[PBEsol ΔSCF on r²SCAN+rVV10 geometries] beta-Si3N4 (0001) (clean surface), Cl atom (bonded to Si of the surface; one of 2 alike) of reacted Si2Cl6 (split into Cl4Si2 (on N and Si) and 2 × Cl (on Si)), surface concentration Γ = 0.67 nm⁻² (remark: not checked against measurements; the surface is metastable, as it has a lower form; other products may be lower): EB(Cl 2p3/2) − EB(Cl 2p3/2, Cl bonded to Si in Si2Cl6 gas) = -1.56 eV